DFT results

Crystal; Symmetry; Case; Theory; Remark; Result
indium gallium zinc oxide InGaZnO₄; P2/m, monoclinic; complex of a vacant Ga site and interstitial H, Ga and Zn ordered in rows, charge -2, Cs symmetry, local vibrational mode: the 2nd highest of 3, a bend or wag of H across its bond to O; r2SCAN; -; "fractional contribution of the defect's hydrogen atom to the kinetic energy of the mode 0.94; mode kinetic energy fraction on O at 0.98 Å from the defect's H 0.04"
gas-phase reaction WF6 + Si(NH2)(OSiH3)3 → W(NHSi(OSiH3)3)F5 + HF; -; "second reactant: a molecular model of an amino group on oxide; surface modeled: silicon oxynitride"; PBE0-D3(BJ)//ωB97X-D3(BJ); not checked against measurements; enthalpy of reaction at 298 K 35.0 kJ mol⁻¹
Cl-covered Si₀.₅Ge₀.₅(100)-(2×1) in which both atoms of every dimer carry one Cl each; -; reaction BCl3 → BCl2* + Cl* (with further changes of bonds, opening one of the surface's Si-Ge bonds), surface cell area 1.22 nm², p = 10 Pa; transition-state theory on ωB97M-V//r2SCAN+rVV10; "r2SCAN+rVV10 missed its lab check on sticking probabilities; one random arrangement of the alloy"; "Arrhenius activation energy for reaction from the adsorbed state (250 °C) 1.79 eV; log10 of the rate constant from the adsorbed state in s⁻¹ at 250 °C -5.7; log10 of the site-normalized forward reaction rate in s⁻¹ at 250 °C, treating the reaction as irreversible -14.9"
a-In–Ga–Zn–O with cation ratio In:Ga:Zn = 5:1:6; -; "O atom (bonded to 2 In and 2 Zn; 2.30 Å from the defect) at an O vacancy holding one H (charge -1; as H on metal; the missing O was bonded to 2 In and 2 Zn; nearest metals In at 1.6 Å, In at 1.9 Å, In at 2.5 Å, Zn at 2.5 Å and Zn at 2.8 Å)"; HSE06 on r2SCAN geometries; "such values missed their lab check; a learned potential made the glass; it may ionize in a larger cell; metals trap two of the electrons, and in HSE06 such forms are almost never as stable as charge +1; includes a lasting rearrangement of the glass"; ¹⁷O C_Q 3.30 MHz
quartz (SiO₂); P3₂21, trigonal; complex of S incorporated on the O sublattice and Zr incorporated on the Si sublattice, charge state 0; r2SCAN; -; "q_Bader(O) averaged over 2 atoms 2.4 Å from the defect center -1.44 e; QTAIM charge of a single O atom 2.7 Å away from the defect centre -1.44 e; QTAIM charge of a single Si atom 2.7 Å away from the defect centre 3.12 e; q_Bader(O) averaged over 2 atoms 3.3 Å from the defect center -1.62 e; QTAIM charge of a single Si atom 3.3 Å away from the defect centre 3.22 e; QTAIM charge of a single Si atom 3.5 Å away from the defect centre 3.22 e"
free-standing monolayer phosphorene with an Pt adatom; -; -; HSE06; such sites, shapes and spins missed their lab check; "total spin moment, charge state 0 0.0 μ_B; distance from Pt to the nearest P atom, charge state q = 0 2.20 Å; vertical height of Pt above the outermost atomic layer of the monolayer, charge state 0 1.12 Å; Pt Bader charge, charge state 0 -0.33 e; total spin moment, charge state -1 1 μ_B; distance from Pt to the nearest P atom, charge state q = -1 2.28 Å"
(111) surface of fcc iridium roughened by randomly placing 0.5 ML of iridium atoms on lattice sites; -; averaged over 2 independent structures, in-plane cell area 102 Å²; LAK + Boltzmann transport; the same calculation in r2SCAN missed its lab check; "degree of diffuse electron scattering, 1 - p (0 when purely specular) 0.865; dρ/d(1/t) per surface in the thick-film limit 5.12 μΩ cm nm"
MoBr(ad) + H(ad) → Mo(ad) + HBr(ad) on Mo(110); -; -; harmonic transition-state theory on optB88-vdW//rev-vdW-DF2; "the same calculation in rev-vdW-DF2 missed its lab check on barriers; only an estimate, as no saddle converged"; "lg(k_f/s⁻¹) at 200 °C, site-normalised, unit coverages -10.5; lg(k_f/s⁻¹) at 300 °C, site-normalised, unit coverages -6.1; lg(k_f/s⁻¹) at 400 °C, site-normalised, unit coverages -3.1"
H₂O + SiF(OH)₂(NHSiH₃) → SiH₃(NH₂) + SiF(OH)₃ (in water); -; 1 M in pure H2O, no dissociation, no explicit solvent waters; r2SCAN-D4/SMD//B3LYP-D4; checked against only a few measurements; Gibbs free energy of reaction at 25 °C -38.8 kJ mol⁻¹
Be-Si co-doped wurtzite GaN with 8.33% Be and 8.33% Si on the cation sites; -; no applied stress, one SQS realization with cell contents Ga₄₀Be₄Si₄N₄₈; PBEsol; not checked against measurements; k_t^2 1.0 %
intermetallic PtAl₂; Fm3̄m, cubic; C incorporated on the Pt sublattice; RPBE + defect scattering theory; not checked against measurements; specific residual resistivity (dilute limit) 13.0 μΩ cm per at.%
the gas-phase protolysis Co(acac)2 + N2H4 → Co(NH2NH)(acac) + Hacac; -; Hacac: acetylacetone (enol), acac: acetylacetonate; PBE0-D3(BJ)//ωB97X-D3(BJ); "the same calculation in ωB97M-V missed its lab check on transition metals' reaction enthalpies; a ground state's spin is unsure"; enthalpy of reaction at 298 K 135.4 kJ mol⁻¹
4H-SiC; -; complex of C on the Si site and interstitial O, 4H polytype, charge 0, C1 symmetry, local vibrational mode: the highest of 6, an asymmetric C-O-Si stretch; RPBE at r2SCAN's lattice; -; harmonic frequency ω 1200 cm-1
unsupported (110) nanosheet comprising 8 cationic layers of m-HfO₂ (P21/c); -; NH₃ coverage of 3 per 38 Å² on each side; r2SCAN+rVV10; "not checked against measurements; some molecules are loosely bound and turn easily; sensitive to the arrangement of H"; "absolute electrostatic potential energy difference between the vacuum regions on either side of the slab 0.01 eV; IE shift vs. bare film (from bulk E_v, avg. of both faces) -0.70 eV"
gaseous Fe(CO)3(NCMe)⁻; -; doublet, anion of: (acetonitrile)tricarbonyliron; ωB97X-D3(BJ); -; zero-point energy 1.924 eV
asymmetric 46.4° grain boundary (12 -11 5)/(16 -3 -5) (Σ29) in fcc Rh; -; -; r2SCAN; -; radius of the largest sphere containing no nuclei 2.17 Å
one CO molecule on free-standing monolayer h-BN with a triangular nine-atom hole (six B and three N) whose 9 rim atoms each carry one H; -; -; r2SCAN+rVV10; -; ΔE_ZPE from the free gas to the transition state for permeation 0.023 eV
gas-phase dissociative electron attachment e⁻ + Si(OtBu) → Si + OtBu⁻; -; -; CCSD(T)//ωB97X-D3(BJ); not checked against measurements; thermochemical threshold at 0 K 2.74 eV
gaseous HfCpMe; -; name: (cyclopentadienyl)(methyl)hafnium; ωB97M-V//ωB97X-D3(BJ); spin-contaminated; "energy of the optimised cation relative to the vertically ionised molecule -0.36 eV; energy change on structural relaxation of the anion after vertical electron attachment -0.01 eV"
tetragonal (P42/nmc) Hf0.5Zr0.5O2 with Ce on 12.5% of the cation sites; -; clamped to the polar phase's (111) plane at +2% biaxial strain, in its own lowest orientation, one quasi-random Hf14Zr14Ce4O64 cell; LDA; "the same calculation in r2SCAN+rVV10 missed its lab check; the tetragonal cell is distorted, and is tetragonal only on average"; "direction-averaged clamped-strain static permittivity 32.0; static κ normal to the film at fixed strain, fourfold axis about 55° off the film normal 28.8; ε_min^S (static, smallest principal value) 23.0; intermediate principal component of the static permittivity tensor (clamped) 34.8; greatest principal value of the static relative permittivity tensor at zero strain change 38.1"
removal of one neutral fluorine atom from TaOF⁺ in vacuum to leave TaO⁺; -; -; ωB97M-V//ωB97X-D3(BJ); not checked against measurements; dissociation energy at 0 K 5.75 eV
the gas-phase dissociative electron attachment e⁻ + CoCp(CNMe) → CoCp⁻ + CNMe; -; CNMe: methyl isocyanide; ωB97M-V//ωB97X-D3(BJ); "not checked against measurements; a structure keeps a stray imaginary mode"; thermochemical threshold at 0 K 1.18 eV
the reaction SiI3N(C(CH3)(NCH(CH3)2))(CH(CH3)2)* → SiI2N(C(CH3)(NCH(CH3)2))(CH(CH3)2)* + I* on Co/Si-terminated CoSi(100); -; -; r2SCAN+rVV10//rev-vdW-DF2; "not checked against measurements; an adsorbate has partly split; a lower, chelated state may have been missed; the slab's lower magnetic state isn't used"; reaction energy with each species adsorbed separately -1.13 eV
one Ar atom on free-standing graphene with a six-atom hole (one ring); -; at the maximum of the minimum-energy path through the sheet; rev-vdW-DF2 on r2SCAN+rVV10 geometries; -; "size of the largest atomic moment that opposes the main one (in its PAW sphere) 0.54 μB; size of the largest atomic moment (in its PAW sphere) 0.54 μB"